AlSb(110) covered by Sb; DFT-r2SCAN; interface energy per unit area: 0.487 J/m2
Ge(001) covered by PdGe; DFT-r2SCAN; interface energy per unit area: 0.931 J/m2